Task: estimate the r2SCAN+rVV10 result for a (110)-cut slab of B1-MgO (Fm-3m) with 10 cationic layers and vacuum on both sides (2×2 in-plane cell, uptake of 5 HF per face per 50 Å²) (remark: not checked against measurements).
Answer: mean bond distance from surface OH to its 4 neighbouring cations 2.08 angstrom, ⟨q_Bader⟩ of μ_4-OH at the surface -0.86 e and avg. Bader charge of surface H2O (no cation bonds) 0.04 e